I transfer from adsorbed cyclo[C(CH2CH3)(SiI2)CHCHCHCH] to the Si-terminated IrSi(011) surface (indexed with b < a < c) to form adsorbed cyclo[C(CH2CH3)(SiI)CHCHCHCH] by rev-vdW-DF2 (remark: not checked against measurements) -> reaction energy (each species adsorbed separately) -0.08 eV
the reaction CCHC* → CCC* + H* on Si-terminated TiSi(210) (axes b < c < a) by optB88-vdW//rev-vdW-DF2 (remark: not checked against measurements) -> reaction energy (each species adsorbed separately) 0.53 eV
the reaction MoO(OH)I2* + H* → MoOI2* + H2O* on Mo(110) by rev-vdW-DF2 (remark: this method puts whole depositions too far uphill) -> reaction energy (each species adsorbed separately) 1.21 eV
clean Ru(0001) surface, reaction RuCpEt(CO)2 → Ru(C5H5)Et(CO)* + CO* (RuCpEt(CO)2 = dicarbonyl(cyclopentadienyl)(ethyl)ruthenium) at a full inhibitor layer of butanethiol (bound by BuSH → C4H9S* + ½ H2; 5.7 per nm²), less one molecule per cell,, in-plane cell area 1.57 nm² by rev-vdW-DF2//r²SCAN+rVV10 (remark: not checked against measurements; the inhibitors move aside, over an unknown barrier) -> reaction energy (from the separated reactants to the adsorbed products) -0.28 eV
α-cristobalite SiO2(101) with 4.9 single silanols per nm², reaction O-GaMe2* + O → O-GaMe(CH2)* + OH (hydrogen abstraction by a radical; following O-H* + GaMe3 → O-GaMe2* + CH4; the grafted Ga is bonded to one O and one OH of the surface), 1.63 nm² cell by RPBE//r²SCAN+rVV10 (remark: not checked against measurements) -> reaction energy (from the separated reactants to the separated products) -0.18 eV, reaction energy (from the separated reactants to the adsorbed products, before desorption) -0.07 eV, desorption energy of the gaseous product -0.11 eV
otherwise H-covered Al0.25Ga0.75N(0001), reaction CH3* + H* → CH4(g) (recombinative desorption) at two neighbouring top atoms (Ga-CH3 and Ga-H), H on three top atoms in four, 1.04 nm² cell by ωB97M-V//r²SCAN+rVV10 (remark: not checked against measurements; one random arrangement of the alloy) -> reaction energy (to the separated products) 2.43 eV, reaction energy (to the adsorbed products, before desorption) 2.09 eV, desorption energy of the gaseous product 0.34 eV
silicon (100)-(2×1) with a single bromine on each dimer atom, etch step (*Si)SiBr3 → *SiBr + SiBr2(g) (SiBr2 leaving; once the site has reacted with 2 HBr), 1.18 nm² slab cell by HSE06-D3(BJ)//r²SCAN+rVV10 with a CCSD(T) cluster correction (remark: not checked against measurements; includes the strain of a crowded layer) -> reaction energy (to the adsorbed products, before desorption) 0.16 eV
clean (100) surface of TiN, reaction TiCl4 → TiCl3* + Cl* at a full inhibitor layer of acetic acid (bound by AcOH → C2H3O2* + ½ H2; 5.6 per nm²), less one molecule per cell,, in-plane cell area 1.78 nm² by optB88-vdW//r²SCAN+rVV10 (remark: not checked against measurements) -> reaction energy (from the separated reactants to the adsorbed products) -1.28 eV
Langmuir–Hinshelwood reaction O* + H2O* → 2 OH* on Ir(211) by rev-vdW-DF2 (remark: not checked against measurements) -> reaction energy (each species adsorbed separately) -0.44 eV
*C2H2 → *CHC + *H on the Al/Co-terminated CoAl(110) facet by r²SCAN+rVV10//rev-vdW-DF2 (remark: not checked against measurements; the slab's lower magnetic state isn't used) -> reaction energy (each species adsorbed separately) 0.30 eV
β-Si3N4(0001) with a mixed termination of 6.0 NH2 nm⁻² and 6.0 NH nm⁻², etch step (*N)2(*NH)Si(SH) + HF(g) + H2O(g) → (*N)2(*NH)SiF + H2O(g) + H2S(g) (HF replacing SH, with H2O as the proton's relay), A_cell = 1.50 nm² by RPBE//r²SCAN+rVV10 (remark: not checked against measurements) -> reaction energy (from the separated reactants to the separated products) -1.10 eV, reaction energy (from the separated reactants to the adsorbed products, before desorption) -1.05 eV, desorption energy of both gaseous products -0.05 eV
Al(Me-amd)I2(ads) → AlI2(ads) + Me-amd(ads) on Al3Sc(111) (Al/Sc-terminated), Me-amd: N,N'-dimethylacetamidinate by rev-vdW-DF2 (remark: this method puts whole depositions too far uphill; an adsorbate has partly split) -> reaction energy (each species adsorbed separately) 0.20 eV
the reaction CH3CCHC(CH3)O* → CH3CCH* + CH3CO* on Si-terminated CoSi2(111) by rev-vdW-DF2 (remark: not checked against measurements) -> reaction energy (each species adsorbed separately) -0.24 eV
reaction tmeda* → CH3N(CH3)CH2CHN(CH3)CH3* + H* on Al/Ni-terminated NiAl(110), tmeda: tetramethylethylenediamine by RPBE//rev-vdW-DF2 (remark: not checked against measurements) -> reaction energy (each species adsorbed separately) 0.49 eV
reaction Ti(N(CH3)2)2* + H* → Ti(N(CH3)2)* + HN(CH3)2* on Si/Ti-terminated C54-TiSi2(131) (axes a < b < c) by RPBE//rev-vdW-DF2 (remark: this method puts whole depositions too far uphill) -> reaction energy (each species adsorbed separately) 0.63 eV
surface step CuH* + H* → Cu* + H2* on a Cu(111) surface by optB88-vdW//rev-vdW-DF2 (remark: this method puts whole depositions too far uphill) -> reaction energy (each species adsorbed separately) 0.01 eV